Calculated properties

Formula, Symmetry, Theory, Result
CeNiNpO₆, "P3̄1c, trigonal", r²SCAN+U, magnitude of ms(Ni) with SOC 1.67 μB; magnitude of ms(Np) with SOC 0.99 μB; net spin moment with SOC 1.05 μB per formula unit
Rb₃Tl₃CrCl₈, "C2/m, monoclinic", r²SCAN+U+rVV10, magnitude of ms(Cr) with SOC 3.49 μB; net spin moment with SOC 4.00 μB per formula unit
FeCo3Pt, P21/m, r²SCAN, magnitude of ms(Fe) with SOC 3.08 μB; magnitude of ms(Co) with SOC 1.98 μB; magnitude of ms(Pt) with SOC 0.37 μB; net spin moment with SOC 8.92 μB per formula unit
NaLiSbCl₆, "P3̄1c, trigonal", r²SCAN+rVV10, magnitude of ms(Sb) with SOC 0.19 μB; net spin moment with SOC 1.00 μB per formula unit